formula	symmetry	method	remark	magnetic moment [Bohr magnetons per atom]
ZnSnSiO5	C2/c	r²SCAN+rVV10	-	0.0
monoclinic GeV3OS4	P2	r²SCAN+rVV10	-	0.0
triclinic CeScCdH7	P-1	r²SCAN+rVV10	the magnetic order is undecided	0.1
hexagonal MoTcP2	P-6m2	r2SCAN	-	0.0
trigonal Ni3Fe8TeO18	P3	r²SCAN+U	the magnetic order is undecided	0.1
monoclinic BiCrBPTe6	P21	r²SCAN+rVV10	the magnetic order is undecided	0.3
W7Si3	P63/mmc	r2SCAN	-	0.0
rhombohedral Na2BiIO6	R-3	r²SCAN+rVV10	-	0.0
trigonal NbCrAs2	P-3m1	r2SCAN	-	0.9
orthorhombic YC	Pna21	r²SCAN+rVV10	the magnetic order is undecided	0.0
Fe9Sn	P-1	r2SCAN	-	2.3
orthorhombic Ba3Sb2	Pnma	r²SCAN+rVV10	-	0.0
Ge2WSe7	P2	r²SCAN+rVV10	-	0.0
rhombohedral Pt2Au2ZrO5	R3m	r2SCAN	-	0.0
triclinic Ba2SnMo2N4	P-1	r2SCAN	the magnetic order is undecided	0.1
orthorhombic HfO2	Pbcn	r2SCAN	-	0.0
MnP-type CoAs	-	r²SCAN+rVV10	-	0.2
fluorite-type SrF2	-	r²SCAN+rVV10	-	0.0
MoNiP2	P-3m1	r²SCAN+rVV10	-	0.0
monoclinic Bi3InTe6	P21/m	r²SCAN+rVV10	-	0.0
orthorhombic HfTi10MnB24	Cmmm	r2SCAN	the magnetic order is undecided	0.1
Sr4Y4Mn2Fe3Zr3O24	P21/c	r2SCAN	the magnetic order is undecided	0.0
monoclinic Ag3ScZrTe5	Pm	r²SCAN+rVV10	-	0.0
La2SnO5	Pnma	r²SCAN+rVV10	-	0.0